{"compound": "trigonal silica(01-11)/zinc-blende aluminum antimonide (110) stack", "method": "r²SCAN+rVV10 with HSE06 band edges", "hole barrier from SiO2 into AlSb [eV]": -3.87, "electron barrier from AlSb into SiO2 [eV]": 2.44}
{"compound": "rhombohedral RbHoS2(11-20) with a trigonal lanthanum oxide (01-11) overlayer, coincidence cell 2", "method": "r²SCAN+rVV10", "work per unit area to separate the interface into two free surfaces [J/m2]": 0.930, "closest atomic contact across the interface [angstrom]": 2.15, "interface dipole Δ [eV]": -0.493}
{"compound": "Sc6In2B", "space_group": "Fm-3m, #225", "method": "r²SCAN", "enthalpy of formation [eV per atom]": -0.5}
{"compound": "bcc tungsten(111) with a trigonal titanium ditelluride (0001) overlayer", "method": "r²SCAN+rVV10", "work per unit area to separate the interface into two free surfaces [J/m2]": 1.84, "closest atomic contact across the interface [angstrom]": 2.60, "Φ(TiTe2) − Φ(W) [eV]": 0.835}
{"compound": "tetragonal zirconia(001) with a cubic tantalum nitride (100) overlayer", "method": "r²SCAN+rVV10", "remark": "this method failed a lab check: work of separation", "work per unit area to separate the interface into two free surfaces [J/m2]": 2.38}
{"compound": "Fm-3m ScS(100) on Cmc21 Y3GaO6(110)", "method": "r²SCAN+rVV10", "closest atomic contact across the interface [angstrom]": 2.12, "interface dipole Δ [eV]": 0.983}
{"compound": "Mg2Zn2InNS4", "space_group": "Pca21, #29", "method": "r²SCAN", "theoretical electronic band gap [eV]": 1.8}
{"compound": "I4/mmm Rb2HgO2(001) on Fd-3m Ge(100), fit 2", "method": "r²SCAN+rVV10", "work per unit area to separate the interface into two free surfaces [J/m2]": 0.229, "closest atomic contact across the interface [angstrom]": 3.56, "interface dipole Δ [eV]": -1.74}
{"compound": "cubic calcium sulfide (100) with a L12 ThRh3(110) overlayer, coincidence cell 2", "method": "r²SCAN+rVV10", "remark": "this method failed a lab check: work of separation", "work per unit area to separate the interface into two free surfaces [J/m2]": 1.92}
{"compound": "cubic lanthanum aluminate (100) with a cubic copper(I) chloride (100) overlayer, coincidence cell 3", "method": "r²SCAN+rVV10", "work per unit area to separate the interface into two free surfaces [J/m2]": 1.13, "closest atomic contact across the interface [angstrom]": 1.90, "interface dipole Δ [eV]": 1.48}
{"compound": "orthorhombic AlGaN2(010) [wurtzite (10-10)] with a rhombohedral HgIn(10-14) overlayer", "method": "r²SCAN+rVV10", "remark": "this method failed a lab check: work of separation", "work per unit area to separate the interface into two free surfaces [J/m2]": 1.34}
{"compound": "Fm-3m NaI(100) on Pnma Rb2ZnCl4(001)", "method": "r²SCAN+rVV10 with HSE06 band edges", "hole barrier from NaI into Rb2ZnCl4 [eV]": 1.65, "electron barrier from Rb2ZnCl4 into NaI [eV]": 0.157}
{"compound": "monolayer ZrSe2 on Cd(0001)", "method": "r²SCAN+rVV10", "ideal work of separation (unrelaxed) [J/m2]": 0.588, "interlayer spacing at the contact [angstrom]": 3.06, "contact work function [eV]": 3.87, "vacuum level with the sheet relative to that without it [eV]": 1.17}
{"compound": "ScRe2", "space_group": "P63/mmc", "method": "r²SCAN", "magnetic moment per atom [μ_B/atom]": 0.0}
{"compound": "hexagonal aluminum nitride (0001)B with a cubic gallium nitride (111)A overlayer", "method": "r²SCAN+rVV10", "work per unit area to separate the interface into two free surfaces [J/m2]": 6.64, "closest atomic contact across the interface [angstrom]": 1.89, "interface dipole Δ [eV]": 0.825}
{"compound": "cubic sodium fluoride (100) with a CsCl-type PrCd(110) overlayer", "method": "r²SCAN+rVV10 with HSE06 band edges", "remark": "this method failed a lab check: a barrier's change between two metals on one substrate; 4f levels left out", "n-type SBH [eV]": 1.80, "p-type SBH [eV]": 7.03}